Calculated properties

* Mg5Cu, (10-10)-oriented slab, ~9 Å thick ({11-20} of the parent hexagonal lattice): DFT-HSE06 work function 3.50 eV
* AuSn4 in I4_1/a, tetragonal: optB86b-vdW density of states within about 0.2 eV of the Fermi level 0.505 states/eV per atom
* Nb6NiAu in Pm-3, cubic, Pt dopant on a Ni site, substitution level 1/4: DFT-HSE06 density of states within about 0.4 eV of the Fermi level 0.911 states/eV per atom
* ordered ZnS0.25Se0.75 in I-42m, tetragonal, Br dopant on a Se site (site 2 of 2), substitution level 1/12: DFT (LDA) (remark: doubtful: it includes the strain energy of another functional's geometry) substitution energy 1.28 eV
* calcium fluorotitanate(100) in C2/m, monoclinic, 8.2 Å thin film: DFT-PBEsol ionization energy 9.54 eV
* monoclinic Pt3Si, Fe dopant on a Pt site (site 1 of 3), 16.7% Fe substitution: PBEsol+SOC density of states within about 0.4 eV of the Fermi level 0.587 states/eV per atom, net spin moment of the cell 2.132 μB, largest spin moment on one atom 2.061 μB, largest orbital moment on one atom, in size 0.018 μB
* SrAg2GeS4(001) in I222, orthorhombic, 11.4 Å thin film: DFT-HSE06 mean distance to the nearest neighbour 2.416 Å, distance between the film's outermost nuclei 10.41 Å, shortest distance between two atoms 2.217 Å
* stannite Cu2HgGeS4 in I-42m, Te substituting for Ge, 1 in 4: DFT-HSE06 calculated widest gap near the Fermi level 1.022 eV, calculated gap between filled and empty levels 1.022 eV; vs expt.: undoped Cu2HgGeS4 (high-temperature orthorhombic, Pmn21): band gap = 1.6 eV
* HfTiSi2O8 in Pm, monoclinic, S dopant on an O site (site 8 of 8), substitution level 1/32: DFT-HSE06 lattice constant a 4.430 Å, lattice constant b 2.922 Å, lattice constant c 9.069 Å, mean distance from the doped site to its 3 nearest neighbours 2.231 Å, change in volume per atom 2.621 %
* ZrTiN(001) in C2/m, monoclinic, 4.9 Å thin film: DFT-r2SCAN mean distance to the nearest neighbour 2.137 Å, distance between the film's outermost nuclei 2.658 Å, shortest distance between two atoms 2.113 Å
* HfZr2STe5 in Cm: TM density of states within about 0.2 eV of the Fermi level 0.217 states/eV per atom
* ZrSbSe(100) in Immm, orthorhombic, 9.4 Å thin film: DFT-PBEsol work function 4.08 eV
* Sc2Co7NiAl2 in Cmm2, orthorhombic, two dopants in close proximity: optPBE-vdW density of states within about 0.4 eV of the Fermi level 1.190 states/eV per atom, spin polarisation near the Fermi level -41.26 %, net spin moment of the cell 12.14 μB, largest spin moment on one atom 1.037 μB
* BaY4In5 in P4/mmm, (110) surface, 8.0 Å film: DFT-r2SCAN mean distance to the nearest neighbour 3.260 Å, distance between the film's outermost nuclei 6.372 Å, shortest distance between two atoms 3.169 Å
* Tl2HgBr4 in C2/m: PET-MAD-S 1.6 (machine-learned potential) volume 34.8 Å³/atom
* Pb3S2Te in C2/c, monoclinic: LAK hole mass (harmonic mean over directions) 0.168 m_e